Simulation summary

According to DFT-HSE06, TlCs2Cl5 [I4mm] (uniaxial [110] strain of +1.5%) has a theoretical E_gap of 3.63 eV.

At the SCAN+rVV10 level, VSrSbO6 [P-1] (ordered, space group P-1, 67% unlike pairs) shows a theoretical E_gap of 2.05 eV.

According to SG4, ordered Ba0.5Sr0.5Al2S4 [C222] (biaxially strained by +2% in the (100) plane) has a theoretical E_gap of 3.87 eV.

According to PBEsol+DMFT, ordered Hf0.5Zr0.5VSe4 [P2/m] (pressurized to 3 GPa) has a theoretical E_gap of 0.00 eV.

According to DFT-HSE06, Pd6MnZr [P4/mmm] (fixed TaMnPd6 cell) has a theoretical E_gap of 0.00 eV.

At the DFT-HSE06 level, ordered Mg0.4Hg0.4Zn0.2Se [Imm2] shows a theoretical E_gap of 1.61 eV.

According to GW (G0W0@PBE), hafnium mononitride [P6_3/mmc] has a theoretical E_gap of 0.00 eV. When HfN (Fm-3m) is measured, the band gap is 0 eV (a metal, no gap).

At the PBEsol+DMFT level, NiRu2OsLa2 [C2/m] shows a theoretical E_gap of 0.00 eV.

At the revM06 level, Ag2MgGeS4 [I-42m] shows a theoretical E_gap of 3.59 eV.

According to rev-vdW-DF2, VSe2 [P-3m1] (spins alternating (0001) planes) has a theoretical E_gap of 0.00 eV.

At the MGGAC level, Sc3Al2N5 [I-4m2] shows a theoretical E_gap of 2.60 eV.

According to HISS, C23H25NO4 [P-1] (pressurized to 2 GPa) has a theoretical E_gap of 2.79 eV.